Benchmark for NaBaB5O9 (P21/c)

Density
- calculated, r²SCAN: 3.18 g/cm³
- expt.: 3.232 g/cm³ (calculated from X-ray cell, X-ray diffraction)